| formula | system | theory | remark | largest Br-Se-O angle [degrees] | O-Se-O angle [degrees] |
|---|---|---|---|---|---|
| gaseous SeO2Br2⁺ | doublet, cation of: dibromodioxoselenium | ωB97X-D3(BJ) | the ion is at best metastable | 118 | 117 |